hydroxylated anatase TiO2(001), with 4.7 terminal OH per nm², Ti atom (in C11H18OTi; bonded to O and 5 C, and to 2 O of the surface) of the adsorbed product of the step O-H* + O-Ti(C5Me5)(OMe)2* → (O)2Ti(C5Me5)(OMe)* + MeOH (earlier: Ti(C5Me5)(OMe)3 binds at O-H and loses OMe as MeOH), coverage 0.78 per nm² / PBEsol ΔSCF on r2SCAN+rVV10 geometries (remark: not checked against measurements; the real surface's full reconstruction is left out; the product may have lower forms; less sure for a transition metal in a compound) / core-level Ti 2p3/2 binding-energy shift (relative to Ti bonded to 3 O and 5 C in gaseous Ti(C5Me5)(OMe)3): 0.72 eV